| compound | symmetry | system | theory | remark | result |
|---|---|---|---|---|---|
| ScTi$_3$Fe$_8$ | R3m | substitutional Mo on the Fe site (site 1 of 4), 1/24 substitution | PET-OMat-S (machine-learned potential) | - | substitution energy 1.0 eV |
| MnRhCoGe | F$\bar{4}$3m | substitutional Ga on the Co site, dopant: Ga, 25% | r2SCAN | - | density of states within about 0.4 eV of the Fermi level 0.298 states/eV per atom; spin polarisation near the Fermi level 38.89 %; net spin moment of the cell 20.33 μB; largest spin moment on one atom 3.711 μB |
| Hg$_4$TeSO$_8$ | P2 | sheet, 1L | LDA | - | ionization energy 7.1 eV |
| Ir$_4$Rh | R$\bar{3}$m | neutral O interstitial, cell size N$_{atoms}$ = 35 | r2SCAN | - | density of states within about 0.4 eV of the Fermi level 0.949 states/eV per atom |
| AgSnSb (110) surface | F$\bar{4}$3m | 9.5 Å thick film | TASK | - | calculated band gap 0.0 eV |
| BaIr2Sn2 | Cmme | Ni substituting for Ir (4-fold site), 1 in 12 | PET-OMat-S (machine-learned potential) | - | substitution energy 0.2 eV |
| W$_2$Sn$_2$S$_7$Se | Cm | neutral Se on the Sn site (next to 5 S and 1 Se), 36-atom host supercell, chemical potentials taken from the elemental phases | HSE06 | doubtful: it includes the strain energy of another functional's geometry | defect formation energy 1.8 eV |
| InGa$_3$Al$_2$N$_6$ | C2 | - | HISS+SOC | - | calculated band gap 3.9 eV |
| Mg$_4$Ag$_2$Cu | R$\bar{3}$m | substitutional Sn on the Mg site (11-fold site), 1/16 substitution | HSE06 | - | density of states within about 0.4 eV of the Fermi level 0.290 states/eV per atom |
| Ta2NbWSe8 | Pmm2 | Bi substituting for Se (next to 1 Ta and 2 W), 1 in 16 | HSE06 | - | density of states within about 0.4 eV of the Fermi level 0.425 states/eV per atom |
| BaIn$_2$S$_2$Se$_2$ | Cccm | substitutional N on the S site, 1/8 substitution | SCAN+rVV10 | - | net spin moment of the cell 1 μB; largest spin moment on one atom 0.601 μB |
| YTiNO$_2$ | I2$_1$2$_1$2$_1$ | neutral N vacancy, cell size N$_{atoms}$ = 40 | HSE06 | - | calculated widest gap near the Fermi level 1.178 eV; calculated gap between filled and empty levels 0.000 eV |
| In$_3$Ga$_2$As$_3$Sb$_2$ (010) surface | Imm2 | 4.3 Å thick film | r2SCAN | - | mean distance to the nearest neighbour 2.567 Å; distance between the film's outermost nuclei 3.579 Å; shortest distance between two atoms 2.390 Å |
| Li$_4$IrO$_4$ | I4/m | - | PBEsol | not the ground state; doubtful: two programs disagree under PBEsol | calculated band gap 0.3 eV |
| NpPd$_2$Ge$_2$ (100) surface | I4/mmm | 8.2 Å thick film | HSE06 | doubtful | density of states within about 0.2 eV of the Fermi level 0.536 states/eV per atom |
| MoPd$_4$ (10$\bar{1}$1) surface | R$\bar{3}$m | 7.1 Å thick film | r2SCAN | - | surface energy 2.0 J/m2 |
| Ba$_3$SrTa$_2$O$_9$ | P$\bar{3}$m1 | substitutional Ge on the Ta site, 1/4 substitution | AM05 | - | net spin moment of the cell 1 μB; largest spin moment on one atom 0.207 μB |
| SrRu$_2$O$_6$ (10$\bar{1}$1) surface | P$\bar{3}$1m | 10.2 Å thick film | HSE06 | doubtful: it includes the strain energy of another functional's geometry | surface energy 0.2 J/m2 |
| Hf$_5$C$_4$N | - | (100) film, parent-cubic {310} orientation, with a thickness of about 11 Å | r2SCAN | - | work function 3.4 eV |
| Ti$_2$TeSe$_6$ | C2/m | sheet, 1L | r2SCAN+D3(BJ) | - | cleavage energy 0.3 J/m2 |
| Nb4WMo | P2/m | - | PBEsol | - | calculated band gap 0.0 eV |
| Tl$_2$MnCl$_2$Br$_4$ | I4/mmm | neutral native Cl interstitial, cell size N$_{atoms}$ = 36 | r2SCAN+rVV10 | - | largest spin moment on one atom 3.110 μB |
| HgZn$_4$S$_2$Te$_3$ (11$\bar{2}$0) surface | R3m | 8.3 Å thick film | HSE06 | - | electron affinity 3.6 eV |
| iron orthoniobate (FeNbO$_4$) | C2/m | substitutional S on the O site (site 2 of 4), 1/24 substitution | HSE06 | not the ground state; doubtful: two programs disagree under PBEsol | substitution energy 3.7 eV |
| CsKPdH$_4$ | I$\bar{4}$m2 | neutral native H interstitial, 56-atom host supercell, chemical potentials taken from the elemental phases | HSE06 | - | defect formation energy 0.9 eV |
| MnPtSe$_3$S | Pm | - | rev-vdW-DF2 | - | energy of formation -0.4 eV/atom |
| Al$_5$P$_2$As$_2$Sb | Cm | - | r2SCAN | - | lattice constant a 13.34 Å; lattice constant b 4.025 Å; lattice constant c 9.864 Å |
| Sc$_2$In$_3$GaN$_6$ | C2/m | neutral In on the Sc site, cell size N$_{atoms}$ = 36 | r2SCAN | doubtful: the cells may differ in a second way, such as a distortion that only some of them made, so their differences needn't come from the stated change | largest shift of a host atom 0.270 Å |
| Na$_2$H$_6$PtO$_6$ | P$\bar{3}$ | sheet, 2-layer-thick film | r2SCAN+D3(BJ) | - | electron affinity 1.7 eV |
| Ni3AuO | Pm-3m | Ga substituting for Au, 1 in 7 | r2SCAN+rVV10 | - | substitution energy -0.9 eV |
| UIrAl (10$\bar{1}$0) surface | P$\bar{6}$2m | 5.9 Å thick film | PBEsol | - | mean distance to the nearest neighbour 2.624 Å; distance between the film's outermost nuclei 4.690 Å; shortest distance between two atoms 2.519 Å |
| ordered ZnS$_{0.25}$Se$_{0.75}$ | P$\bar{4}$3m | neutral S vacancy, cell size N$_{atoms}$ = 32 | HSE06 | - | mean outward shift of the defect site's first shell of neighbours -0.187 Å; largest shift of a host atom 0.578 Å |